Computed values

According to DFT (r2SCAN), Rb2ReFCl5 (I4mm) has a max. atomic spin moment m_s of 1.625 μB.
At the DFT (r2SCAN) level, the (110) surface of Ni3Te2Se4 (C2/m) (3.6 Å film) (remark: doubtful: the average over energy may be far from the value at the Fermi level itself, and can even change the other way) shows an electronic density of states near the Fermi level (within about 0.2 eV) of 0.536 states/eV per atom.
At the hybrid DFT (HSE06) level, the (100) surface of MgTe (P42/mnm) (11.6 Å film) shows a surface formation energy of 0.21 J/m^2.
At the DFT (PBEsol) level, a neutral barium vacancy defect (next to 4 Cu and 8 Ge) in Ba2CuGe3 (Fmmm) (simulation box of 24 atoms) shows an electronic density of states near the Fermi level (within about 0.4 eV) of 0.430 states/eV per atom.
At the hybrid DFT (HSE06) level, a (100) slab of Sc5Ga2N7 (C2/m) (9.8 Å thick film) shows a theoretical VBM–CBM gap of 2.05 eV.
According to vdW-DF3-opt2, rhenium replacing indium in InBi (P4/nmm) (on 1 of 16 sublattice sites) has an electronic density of states near the Fermi level (within about 0.4 eV) of 0.437 states/eV per atom.
At the HSE12 level, the (001) surface of RhAsP (P21) (13.7 Å film) shows a theoretical VBM–CBM gap of 0.00 eV.
As measured, Ni2Si (Pnma) has a band gap of 0 eV (metallic, no gap). According to DFT (PBEsol), Ni2Si (P-62m) has a theoretical VBM–CBM gap of 0.00 eV.
According to DFT (r2SCAN), a neutral chlorine-on-zirconium antisite in a sheet of ZrCl (simulation box of 36 atoms) has an electronic density of states near the Fermi level (within about 0.4 eV) of 0.444 states/eV per atom.
According to optB88-vdW, a (111) slab of SrTl3 (Pm-3m) (11.3 Å thick film) (remark: doubtful: the cells may differ in a second way, such as a distortion that only some of them made, so their differences needn't come from the stated change) has a work function of 3.60 eV.
At the DFT (r2SCAN) level, a neutral In vacancy (site 1 of 5) in In5Ga2P6As (R3m) (42-atom cell, from the pure elements) (remark: doubtful) shows an E_f of 4.59 eV.
According to MACE-MPA-0 (machine-learned potential), Pd7GaAs2 (I4/mmm) has a lowest optical-branch frequency at the BZ center (negative for an imaginary mode) of 64.80 cm-1.
According to PET-OMAD-S (machine-learned potential), Zr substituting for W in WZnAl2 (I-4m2) (1 in 9) has an energy of substitution of -0.74 eV.
At the AM05 level, Si substituting for Ga in UPtGa (P-62m) (16.7% Si) shows an electronic density of states near the Fermi level (within about 0.4 eV) of 1.861 states/eV per atom, a spin polarisation near the Fermi level of 67.58 %, a net spin magnetic moment per cell of 12.45 μB and a max. atomic spin moment m_s of 1.958 μB.
At the MACE-MPA-0 (machine-learned potential) level, Nb8ReWMo2 (C2/m) shows a polycrystalline transverse sound velocity of 2.396 km/s and a Θ_D (elastic) of 312.1 K.
At the DFT (r2SCAN) level, a neutral Sc vacancy in CaScS2 (R-3m) (28-atom cell) shows an electronic density of states near the Fermi level (within about 0.4 eV) of 0.349 states/eV per atom.
At the DFT (r2SCAN) level, gallium replacing zinc (next to 4 S) in ordered ZnS0.4Te0.6 (I-4m2) (on 1 of 15 sublattice sites) shows a length of lattice vector a of 4.173 Å, a unit-cell edge length c of 28.75 Å, a doped-site bond distance d_avg, averaged over the 4 nearest neighbours of 2.525 Å and a ΔV/V (per-atom volumes) of 1.372 %.
At the DFT (r2SCAN) level, tin replacing silicon in ordered TiSi0.5Ge1.5 (C222) (on 1 of 6 sublattice sites) shows a length of lattice vector a of 5.007 Å, a lattice parameter b of 8.574 Å, a unit-cell edge length c of 8.749 Å, a doped-site bond distance d_avg, averaged over the 10 nearest neighbours of 2.842 Å and a ΔV/V (per-atom volumes) of 1.940 %.
According to DFT (r2SCAN), a (010) slab of LiC2HO2 (P-1) (4.7 Å thick film) has a surface formation energy of 0.32 J/m^2.
According to rVV10, ordered MoS0.6Se1.4 (Cm) (remark: doubtful) has a m_e* of 0.68 m₀.
According to DFT (r2SCAN), Cu4LaSb3O4S2Se2 (I4mm) has a volume per atom of 16.2 Å³/atom.
At the hybrid DFT (HSE06) level, Ba3Pb5Si4O16 (Pm) shows a theoretical VBM–CBM gap of 4.54 eV.
According to PBEsol+D3(BJ), a (010) slab of In3Al2P3Sb2 (Cm) (4.2 Å thick film) has a theoretical VBM–CBM gap of 1.75 eV.
At the hybrid DFT (HSE06) level, Ga substituting for In in Hf6RuIn2 (P-62m) (1 in 6) shows an electronic density of states near the Fermi level (within about 0.4 eV) of 0.754 states/eV per atom.